Calculated properties

According to DFT-r2SCAN, monoclinic Sc3HfTi2N6 (scandium hafnium titanium nitride) [C2/m, #12] has a C11 of 495 GPa, a C12 of 120 GPa, a C13 of 124 GPa, a C22 of 498 GPa, a C23 of 126 GPa and a C33 of 495 GPa. According to r²SCAN+rVV10, orthorhombic K4P21I [Cmcm, #63] has a C44 of 6.5 GPa, a C55 of 11.0 GPa and a C66 of 8.6 GPa. According to DFT-r2SCAN, MnRuAs4 [P2/m] has a C11 of 234 GPa, a C12 of 75.6 GPa, a C13 of 49.1 GPa, a C22 of 138 GPa, a C23 of 24.0 GPa and a C33 of 256 GPa. According to r²SCAN+rVV10, orthorhombic K2Se3 (potassium selenide) [Cmc2_1, #36] has a C44 of 10.9 GPa, a C55 of 15.2 GPa and a C66 of 11.8 GPa. According to DFT-r2SCAN, orthorhombic TiTaMo4 intermetallic [Cmmm, #65] has a C44 of 90.4 GPa, a C55 of 149 GPa and a C66 of 92.1 GPa. According to DFT-r2SCAN, cubic HfNi4Ga intermetallic [F-43m, #216] has a C11 of 268 GPa, a C12 of 160 GPa and a C44 of 87.8 GPa. At the DFT-r2SCAN level, scheelite LuNbO4 [I41/a] (remark: elastically unstable) shows a C16 of 51.5 GPa. According to DFT-r2SCAN, orthorhombic Co6ZnGa5 intermetallic [Cmmm, #65] has a C11 of 320 GPa, a C12 of 71.7 GPa, a C13 of 124 GPa, a C22 of 319 GPa, a C23 of 123 GPa and a C33 of 220 GPa.